Calculated properties

## N2H4* → 2 NH2* on Cp-precovered Mo(321) (2.4 Cp/nm²), periodic surface cell of 1.67 square nanometres
harmonic transition-state theory on rev-vdW-DF2 results
remark: this method missed its lab check on clean surfaces' barriers; the layer has a lower arrangement that the search missed; any barrier to entering the layer is left out
log10 of the reaction probability per collision from the gas (300 °C, if the layer doesn't block it): 0.0

## antiferrodistortive SrTiO3, fluorine–aluminum complex (F(O)–Al(Ti)), charge +1, spin 1/2, on the O site with 4 Sr and 2 Ti at a mean 2.49 Å, about C1 symmetry, nucleus: O with 1 Al at 1.88 Å, 1 Ti at 1.90 Å and 3 Sr at 2.75 to 2.80 Å, 2.71 Å from the atom with the most spin
HSE06 hybrid DFT results
remark: some of the distortion may be the host's own
principal ¹⁷O hyperfine value (smallest in size): 1.18 MHz
principal ¹⁷O hyperfine value (middle in size): 1.39 MHz
principal ¹⁷O hyperfine value (largest in size): -6.74 MHz
core-polarization part of the isotropic ¹⁷O hyperfine coupling: 2.21 MHz

## gaseous AlMe(acac), name: (acetylacetonato)(methyl)aluminium
binary-encounter-Bethe (BEB) theory on G0W0 levels//ωB97X-D3(BJ) results
remark: not checked against measurements
total electron-impact ionization cross section at 50 eV: 20.8 Å²
total electron-impact ionization cross section at 70 eV: 22.0 Å²
total electron-impact ionization cross section at 100 eV: 21.3 Å²
total electron-impact ionization cross section at 200 eV: 16.9 Å²
total electron-impact ionization cross section at 500 eV: 9.97 Å²
total electron-impact ionization cross section at 1000 eV: 6.05 Å²

## free-standing (100) slab of antipolar orthorhombic (Pbca) Hf0.5Zr0.5O2 with 6 cation layers, planes indexed in a 10.0 × 5.2 × 5.1 Å lattice, alternating hafnium and zirconium planes, 2 F replacing oxygen at each of 2 site(s) per 27 Å² per face
one-shot HSE06 on r2SCAN+rVV10 orbitals and geometries results
remark: not checked against measurements; the bare film is only metastable
energy change from the bare film (per O replaced by 2 F, taking up HF and giving off H2O, negative if favorable): -2.354 eV
change in ionisation energy from the bare film (from the bulk band edge, mean of both faces): 0.13 eV

## unmodified RuAl (110) surface, ordered monolayer of the amine C8H19N (R-NH2 → RNH2*, R = octyl), 3.19 molecules/nm², 2 per cell
optB88-vdW on rev-vdW-DF2 geometries results
remark: not checked against measurements; r2SCAN+rVV10's magnetism here may be an artefact
reaction energy per molecule (from the uncoated surface and the gas, negative if favourable): -1.94 eV

## Be-doped wurtzite ZnO with Be on 8.33% of cation sites, (0001) film, equibiaxial strain +3%, one SQS realization (Zn44Be4O48), single polarization domain
DFT (PBEsol) results
remark: not checked against measurements
elastic constant C11: 197 GPa
elastic constant C12: 104 GPa
elastic constant C13: 99 GPa
elastic constant C33: 172 GPa
elastic constant C44: 45 GPa

## isolated Pt adatom at the A-type step (square microfacet) of Co(0001)
transition-state theory on RPBE results
remark: the same calculation in r2SCAN+rVV10 missed its lab check on barriers
rate per path of hopping along the step's foot (25 °C): 3300 s⁻¹
rate per path of hopping along the step's foot (100 °C): 200000 s⁻¹
rate per path of hopping along the step's foot (250 °C): 2.2e+07 s⁻¹
rate per path of hopping along the step's foot (400 °C): 2.9e+08 s⁻¹

## bixbyite In2O3, vacancy–nitrogen complex (V(In)–N(O)), charge +1, spin 1/2, on the In site with 6 O at a mean 2.19 Å, about C1 symmetry, nucleus: In with 6 O at 2.15 to 2.33 Å, 3.49 Å from the atom with the most spin
r2SCAN on HSE06 geometries results
remark: this charge is never the stable one; the isotropic part lacks core polarization
isotropic ¹¹⁵In hyperfine coupling a: 22.3 MHz
axial ¹¹⁵In hyperfine coupling b (A∥ = a + 2b): 2.03 MHz

## baddeleyite (ZrO2), vacancy–titanium complex (V(O)–Ti(Zr)), charge -1, spin 1/2, on the O site with 3 Zr at a mean 2.09 Å, about C1 symmetry, nucleus: O with 3 Zr at 2.12 to 2.20 Å and 1 Ti at 2.40 Å, 2.4 Å from the atom with the most spin
r2SCAN on HSE06 geometries results
remark: in a test radical the isotropic part was over 25% off the all-electron value
isotropic ¹⁷O hyperfine coupling a: -8.14 MHz
axial ¹⁷O hyperfine coupling b (A∥ = a + 2b): -0.76 MHz

## reactant complex of the gas-phase protolysis SiF(CH3)2(N(CH3)2) + HF → SiF2(CH3)(N(CH3)2) + CH4, singlet state
r2SCAN-D4//ωB97X-D3(BJ) results
remark: not checked against measurements
enthalpy at 298 K relative to the separated reactants: -49.6 kJ/mol

## single Sb adatom on clean TaC(100)
rev-vdW-DF2 results
remark: not checked against measurements
adsorption energy from the free atom (negative if bound): -3.347 eV

## initially bare CoSi2(111), ending in a Si-Co-Si trilayer, after adsorbing 3.6 F per nm², removal of one surface atom as CoF3(g), 1.10 nm² cell
r2SCAN+rVV10 results
remark: not checked against measurements; an upper bound
removal energy (at the easiest site found, with any ligands taken from the surface): 8.10 eV

## amorphous In-Ga-Zn-O (In:Ga:Zn = 3:1:1), In atom (bonded to 5 O; to 6 O without the defect; 2.68 Å from the defect) at an O vacancy (charge +2; the missing O was bonded to 2 In and 2 Zn; nearest metals Zn at 2.2 Å, In at 2.5 Å, Zn at 2.6 Å, In at 2.7 Å and Zn at 3.6 Å)
HSE06 on r2SCAN geometries results
remark: such values missed their lab check, which had only other elements; a learned potential made the glass
quadrupole coupling C_Q of ¹¹⁵In: 180 MHz

## the reaction CH2N* → CH2* + N* on Si/Ti-terminated Ti5Si3(0001)
r2SCAN+rVV10//rev-vdW-DF2 results
remark: not checked against measurements; run without spin, with rev-vdW-DF2's change with spin added; the program warned about an electronic state; an adsorbed atom has sunk below the surface
reaction energy (each species adsorbed separately): -2.97 eV

## α-quartz SiO2, lithium–boron complex (Li(i)–B(Si)), charge +1, spin 1/2, about C1 symmetry, nucleus: Si with 4 O at 1.60 to 1.63 Å, 3.45 Å from the atom with the most spin
DD-PBE0 on HSE06 geometries results
net spin on the atom (in its Voronoi cell): 0.000 electrons

## unsupported 6-cation-layer ZrO2 (111) slab cleaved from the monoclinic P21/c phase, unpassivated, 1 Si on Zr sites per 49 Å² surface cell, dopants in the top cation layer
LDA on r2SCAN+rVV10 geometries results
remark: the same calculation in r2SCAN+rVV10 missed its lab check
segregation energy from the film's middle (negative if favorable): -1.811 eV per Si

## Ir(111) with one fcc-bound O atom per four top-layer Ir atoms (2×2 periodicity), C atom (bonded to 3 H and Al) of intact adsorbed AlMeCl2, θ = 0.98 nm⁻²
RPBE ΔSCF on r2SCAN+rVV10 geometries results
remark: not checked against measurements; at best metastable, as a reacted form is lower
core-level C 1s binding-energy shift (relative to C bonded to 3 H and Al in gaseous AlMeCl2, after adding the adsorbate-free surface's work function): -1.94 eV

## short-circuited Ir/o-Hf0.5Zr0.5O2/Ir heterostructure (polar Pca2_1 phase, all layers (111)-oriented), 6 cation planes thick, ordered alloy, fcc Ir strained to fit the film, abrupt single-domain model, polarization counted from cubic fluorite, with 1/2 O removed and 1/2 F added for each outermost cation at its top interface, polarized away from the top interface, at the interface that the polarization points away from
r2SCAN+rVV10 results
remark: not checked against measurements
areal density of contacts from the film's O to the electrode's Ir: 4.4 per nm²
shortest length of contacts from the film's O to the electrode's Ir: 2.11 Å
mean length of contacts from the film's O to the electrode's Ir: 2.18 Å
areal density of contacts from the film's F to the electrode's Ir: 2.2 per nm²
shortest length of contacts from the film's F to the electrode's Ir: 2.13 Å
mean length of contacts from the film's F to the electrode's Ir: 2.13 Å

## wurtzite AlN with O on 6.25% of the anion sites and compensating vacancies on 2.08% of the cation sites, (0001) film at -3% biaxial strain, Al47N45O3 cell, lowest unconstrained path found for polarization reversal in 48 formula units
r2SCAN+rVV10 results
remark: not checked against measurements
switching barrier: 97.3 meV per formula unit

## amorphous In-Zn oxide (In:Zn = 1:3), O atom (neighbours Zn at 1.94 Å (which has 4 O), Zn at 1.96 Å (4 O), Zn at 2.01 Å (4 O), Zn at 2.01 Å (3 O); 2.4 Å from the defect) at an O vacancy (charge 0; the missing O was bonded to 2 In and 1 Zn; nearest metals Zn at 1.2 Å, In at 1.9 Å, In at 2.1 Å, Zn at 3.2 Å and Zn at 3.4 Å), 1 eV broadening, energy scale calibrated to ZnO's measured peak
r2SCAN with a full core hole results
remark: such values missed their lab check; a learned potential made the glass
onset of the O K-edge absorption (where the cross-section reaches 0.25 Mb): 531.99 eV
centroid of the O K-edge absorption (over 528 to 548 eV): 538.87 eV
peak energy of the O K-edge absorption (1st of 4 peaks): 534.5 eV
peak energy of the O K-edge absorption (2nd of 4 peaks): 537.6 eV
peak energy of the O K-edge absorption (3rd of 4 peaks): 543.5 eV
peak energy of the O K-edge absorption (4th of 4 peaks): 546.5 eV

## gas-phase dissociative electron attachment e⁻ + GeH(OMe)3 → GeH(OMe)2⁻ + OCH3
CCSD(T)//ωB97X-D3(BJ) results
remark: not checked against measurements
thermochemical threshold energy at 0 K: 1.93 eV

## HfO2 in Pca21, W on Hf's site, net spin 0 μB at charge +2 and 1 μB at charge +1
r2SCAN meta-GGA results
remark: such values missed their lab check
relaxation energy (charge +2, from the geometry of charge +1): 0.89 eV
Huang Rhys factor (charge +2, from the geometry of charge +1): 19
effective phonon energy (charge +2, along the +2/+1 configuration coordinate): 38 meV
relaxation energy (charge +1, from the geometry of charge +2): 0.89 eV
Huang Rhys factor (charge +1, from the geometry of charge +2): 20
effective phonon energy (charge +1, along the +2/+1 configuration coordinate): 37 meV

## pristine Ru(0001) slab, gain peak (mostly the antisymmetric C-H stretch of CH3 bonded to C; the lower in wavenumber of 2 such) in the infrared difference spectrum (after less before, reacting groups only, field normal to the surface, 20 cm-1 line width) of the step SiH3(NiPr2) → SiH3* + NiPr2*, slab model with a cell area of 1.0 nm²
r2SCAN+rVV10 results
remark: such values missed their lab check in r2SCAN+rVV10; the product may have lower forms
harmonic wavenumber: 3101 cm-1

## amorphous InGaZnO4 with a surface OH density of 6.9 nm⁻², surface Ga atom (bonded to 3 O, and to N of the adsorbate; 1.0 Å below the adsorbate-free surface's top heavy atom) beside reacted Zr(NEtMe)4 (turned into C12H33N4Zr (with H from the slab, on Ga and O)), θ = 0.43 nm⁻²
r2SCAN+rVV10 results
remark: one small patch, and a learned potential made the glass; the surface is metastable, as it has a lower form; other products may be lower
shortest bond length Ga-O: 1.84 Å
longest bond length Ga-O: 1.90 Å
bond length Ga-N (to the adsorbate): 1.95 Å

## (0001)-oriented wurtzite-phase ZnO, surface-hydroxylated to 5.6 bridging OH groups/nm², surface Zn atom (bonded to 4 O; 1.3 Å below the adsorbate-free surface's top heavy atom) beside the adsorbed product of the step OH* + HCOOH → O2CH* + H2O, θ = 0.92 nm⁻²
PBEsol ΔSCF on r2SCAN+rVV10 geometries results
remark: the slab has an unscreened polarization field; the slab's own field lowers the top's lines by roughly 0.2 eV against the substrate's; its calibration, in a metal, may not carry over; the product may have lower forms
core-level Zn 2p3/2 binding energy (from the vacuum level of the adsorbate-free surface, calibrated to one measured line): 1024.69 eV

## 4H-SiC, hydrogen–oxygen complex (H(i)–O(C)), at a hexagonal (h) C lattice site, total spin moment 0 μB in the +3 charge state and 1 μB in the +2 charge state
r2SCAN meta-GGA results
remark: one charge is never the lowest (negative U); the pair isn't bound at some charges; other motions may carry the capture; the carrier moves to other atoms on the way, and a lower barrier may exist; one vibration describes it poorly; such barriers missed their lab check, and real ones can be far lower
Marcus capture barrier (electron capture at charge +3): 0.20 eV

## F-terminated Si(100)-(2×1) (one F per dimer atom), Zr atom (in C8H24N4Zr; bonded to 4 N, and to 2 F of the surface) of reacted Zr(NMe2)4 (split into C4H12F2N2Zr (with F2 from the slab, with no bond to the surface) and 2 × C2H6N (on Si)), θ = 0.85 nm⁻²
HSE06 ΔSCF on r2SCAN+rVV10 geometries results
remark: not checked against measurements; other products may be lower; less sure for a transition metal in a compound
core-level Zr 3d5/2 binding-energy shift (relative to Zr bonded to 4 N in gaseous Zr(NMe2)4): 1.53 eV

## GaN, nitrogen–manganese complex (N(i)–Mn(Ga)), charge -1, spin 2, about Cs symmetry, nucleus: Ga with 4 N at 1.92 to 1.96 Å, 3.07 Å from the atom with the most spin, mean of 2 alike
PBEsol on HSE06 geometries results
remark: the isotropic part lacks core polarization
isotropic ⁶⁹Ga hyperfine coupling a: 9.68 MHz
axial ⁶⁹Ga hyperfine coupling b (A∥ = a + 2b): 0.81 MHz

## TiN(001)/monoclinic HfO2(010)/TiN(001) capacitor, N atom (bonded to 5 Ti at 2.04 to 2.08 Å; 2.2 Å from the defect's centre; 4.2 Å into the electrode from the electrode's other outer plane) at a Ti vacancy (4.2 Å into the electrode from the electrode's outer plane) in a stack
r2SCAN meta-GGA results
remark: one small model of the interface; the stack has a lower, rebuilt form
Bader charge of N (ground state): -1.69 e

## second intermediate in the aqueous cleavage of the Si-O bond of Si(OH)2F-OH by water, 3 further explicit waters, in pure water, associative path; at this point: adduct
B3LYP-D4/C-PCM results
Si-O distance (bond to the leaving group): 1.774 Å

## bare Cu(100), F atom (in F3S, which has no bond to the surface; bonded to S; one of 3 alike) of reacted SF6 (split into F3S (with no bond to the surface) and 3 × F (on Cu)), coverage 0.99 per nm²
PBEsol ΔSCF on r2SCAN+rVV10 geometries results
remark: its lab check passed, but had no case like this; other products may be lower; a charge-transfer final state, so the main line may lie higher
core-level F 1s binding energy (from the Fermi level, calibrated to one measured line): 687.27 eV

## amorphous Al2O3 with a surface OH density of 7.2 nm⁻², N atom (bonded to 2 C and Si, and to Al of the surface) of intact adsorbed SiH2(NEt2)2, θ = 0.45 nm⁻²
r2SCAN on r2SCAN+rVV10 geometries results
remark: one small patch, and a learned potential made the glass; the surface is metastable, as it has a lower form
Bader charge of N (ground state): -1.56 e
Bader charge of N (with the core hole, counting its charge): -1.35 e
adsorbate's gain of Bader electrons with the core hole (which overstates the charge transfer): 0.12